DFT results

We ran r2SCAN on r2SCAN+rVV10 geometries on a freestanding (010)-oriented brookite (Pbca) TiO₂ film 7 cation layers thick (indices based on a 9.2 × 5.4 × 5.1 Å unit cell, bare surfaces) (remark: not checked against measurements; these methods wrongly put other TiO2 phases below rutile) and found that its excess energy over the rutile-type (P42/mnm) bulk crystal is 193.4 meV per cation and its energy of the bulk counterpart above bulk rutile (P42/mnm) is -28.7 meV per cation.

We ran r2SCAN ΔSCF on r2SCAN+rVV10 geometries on a Cl atom (in Cl2Nb; bonded to Nb; one of 2 alike) of reacted NbCl5 (split into Cl2Nb (on Si) and 3 × Cl (on Si)) on Si(100)-p(2×2) (clean, buckled dimers) (at a coverage of 0.85/nm²) (remark: its lab check passed, but had no case like this; other products may be lower; less sure, as electrons probably drifted into a level that the hole pulls down) and found that its binding energy Eb of the chlorine 2p3/2 level with respect to the vacuum level of the surface without adsorbates (calibrated to one measured line) is 203.80 eV.